crystal, case, method, remark, result
"SiO2(101) (α-cristobalite, 4.9 single silanols/nm²)", "band of the O-H stretch of OH bonded to Si (one mode per cell) at the reacting site before the step Zr-O-H* + HfCl4 → Zr-O-HfCl3* + HCl (earlier: ZrCl4 binds at O-H and loses Cl as HCl, then H2O replaces the grafted group's Cl with OH, releasing HCl (three times)), simulation cell of 1.6 nm²", DFT-PBEsol, -, mean length of the stretching bonds 0.975 Å
a-InGaZnO4 (6.9 OH/nm²), "band of the antisymmetric C-H stretch of CH3 bonded to Si (4 modes per cell) at the reacting site before the step O-H* + O-SiMe2(NMe2)* → (O)2SiMe2* + HNMe2 (earlier: SiMe2(NMe2)2 binds at O-H and loses NMe2 as HNMe2), simulation cell of 1.2 nm²", r2SCAN+rVV10, "one small patch, and a learned potential made the glass", mean length of the stretching bonds 1.095 Å; Cartesian force constant between the bond's two atoms (along the bond) 30.0 eV/Å²